Si at the Σ11 (113)[1-10] symmetric tilt grain boundary in fcc Al, one solute atom per 0.93 nm²
functional: RPBE
remark: the same calculation in r2SCAN missed its lab check
segregation energy from a substitutional site in bulk Al (negative if bound) (most stable site): -0.10 eV

interstitial O in amorphous In-Ga oxide (In:Ga = 1:5), charge 0, as a peroxide ion, with O bonded to Ga at 1.96 Å, Ga at 1.98 Å, and O bonded to In at 2.06 Å, In at 2.26 Å
functional: r²SCAN
remark: a learned potential made the glass
O-O bond length: 1.447 Å
highest harmonic wavenumber of the defect's atoms, with the host held: 974 cm-1
mean Bader charge of that O: -0.71 e

corundum (Al<sub>2</sub>O<sub>3</sub>), interstitial Cu atom (Cu<sub>i</sub>), charge 0, spin 1/2, about C1 symmetry, nucleus: Al with 5 O at 1.79 to 2.21 Å and 1 Cu at 2.12 Å, with the most spin
functional: HSE
remark: this charge is never the stable one; the isotropic part lacks core polarization
principal ²⁷Al hyperfine value (smallest in size): 1140 MHz
principal ²⁷Al hyperfine value (middle in size): 1141 MHz
principal ²⁷Al hyperfine value (largest in size): 1230 MHz

platinum cluster (n = 3) on a bare monoclinic-phase HfO<sub>2</sub>(-111) substrate, most favorable lying-down configuration
functional: r2SCAN+rVV10
shortest Pt-Pt distance within the cluster: 2.44 Å
shortest distance to a surface O atom: 2.11 Å
net Bader charge on the cluster: -0.14 e
net Hirshfeld spin moment on the cluster: 0.0 μB
adhesion energy against the free cluster frozen in this shape (positive if bound): 4.87 eV

β-Si<sub>3</sub>N<sub>4</sub>(0001) functionalized with OH at 6.0/nm² and NH at 6.0/nm², band of the bend of NH bonded to two Si (mixed with the torsion of OH bonded to Si; bend of OH bonded to Si; the lower in wavenumber of 2 such; 9 modes per cell), 1.5 nm² supercell
functional: rev-vdW-DF2
remark: such values missed their lab check in r2SCAN+rVV10
harmonic wavenumber (intensity-weighted mean): 818 cm-1

gas-phase ligand exchange Rh(acac)(cod) + SiH2Cl2 → Rh(cod)Cl + SiH2ClOC(CH3)(CHC(CH3)(O)), acac: acetylacetonate, cod: 1,5-cyclooctadiene
functional: transition-state theory with Eckart tunneling on ωB97M-V//ωB97X-D3(BJ)
remark: not checked against measurements
log10 of the reaction probability per collision (100 °C, high-pressure limit): -13.2
log10 of the reaction probability per collision (200 °C, high-pressure limit): -11.7
log10 of the reaction probability per collision (300 °C, high-pressure limit): -10.8
log10 of the reaction probability per collision (400 °C, high-pressure limit): -10.1

amorphous InGaZnO<sub>4</sub> generated with a cooling rate of 3 K/ps, O atom (neighbours Ga at 1.89 Å (which has 5 O), In at 2.17 Å (6 O), In at 2.24 Å (6 O), In at 2.36 Å (6 O)), quenched structure 4, no defects, broadening of 1 eV, energy axis shifted so the ZnO peak matches experiment
functional: r2SCAN with half a core hole
remark: such values missed their lab check; a learned potential made the glass
onset of the O K-edge absorption (where the cross-section reaches 0.25 Mb): 531.90 eV
centroid of the O K-edge absorption (over 528 to 548 eV): 538.55 eV
peak energy of the O K-edge absorption (1st of 2 peaks): 533.5 eV
peak energy of the O K-edge absorption (2nd of 2 peaks): 538.8 eV

BaZrO<sub>3</sub> in its perovskite form, (110) film at +2% biaxial strain, space group Ibam, pseudocubic axes a ≤ b
functional: GGA-PBEsol
remark: the same calculation in r2SCAN+rVV10 missed its lab check; r2SCAN+rVV10 missed a lab check of how strain shifts anatase's soft mode
soft-mode frequency along a: 80 cm-1
soft-mode frequency along b: 80 cm-1
soft-mode frequency along c: 91 cm-1
soft-mode share of the ionic permittivity along a: 0.38
soft-mode share of the ionic permittivity along b: 0.40
soft-mode share of the ionic permittivity along c: 0.70

a-InGaZnO (In:Ga:Zn = 3:1:2), In atom (bonded to 5 O; to 6 O without the defect; 2.25 Å from the defect) at an O vacancy (charge 0; the missing O was bonded to 4 In; nearest metals In at 1.7 Å, In at 2.1 Å, In at 2.2 Å, In at 2.4 Å and Ga at 3.4 Å)
functional: r²SCAN
remark: not checked against measurements; a learned potential made the glass; includes a lasting rearrangement of the glass; with the core hole its sign may differ
initial-state In 1s binding-energy shift (relative to its element's mean in the defect-free film): 0.30 eV
initial-state In 1s binding-energy shift (relative to the same atom without the defect): -0.03 eV

O vacancy in the vicinity of the a-InGaZnO<sub>4</sub>/a-Al<sub>2</sub>O<sub>3</sub> interface, 5.1 Å from interface 1 in a-Al<sub>2</sub>O<sub>3</sub>, coordinated by 4 Al
functional: r²SCAN
remark: one site in one model; shallow levels aren't counted; a nearby site is lower; a lower state of another sort isn't counted; a lower structure may be missing
stable charge across the gap of amorphous InGaZnO4: 2 e

elementary step NH<sub>2</sub>* + * → NH* + H* on CoSi<sub>2</sub>(111) with Si termination
functional: rev-vdW-DF2
N-H distance in the transition state (breaking bond): 1.63 Å
magnitude of the transition state's imaginary frequency (rigid slab): 871 cm-1
net Bader charge on the adsorbate in the transition state: -1.22 e
zero-point correction to the forward barrier: -0.21 eV

isolated neutral Ne–La atom pair, lowest-lying electronic state obtained
functional: scalar-relativistic r2SCAN
highest occupied orbital energy (0.5 Å apart): -2.80 eV
highest occupied orbital energy (0.6 Å apart): -3.28 eV
highest occupied orbital energy (0.7 Å apart): -3.30 eV
highest occupied orbital energy (0.8 Å apart): -3.19 eV
highest occupied orbital energy (0.9 Å apart): -3.07 eV
highest occupied orbital energy (1 Å apart): -3.04 eV